Calculated properties

compound & symmetry & theory & magnitude of the largest Mo magnetic moment within atomic spheres [Bohr magnetons] & magnitude of the largest Ag magnetic moment within atomic spheres [Bohr magnetons] & magnitude of the largest Br magnetic moment within atomic spheres [Bohr magnetons] \\
\hline
CsAg2MoBr8 & P-1 & HSE06 & 2.17 & 0.32 & 0.13 \\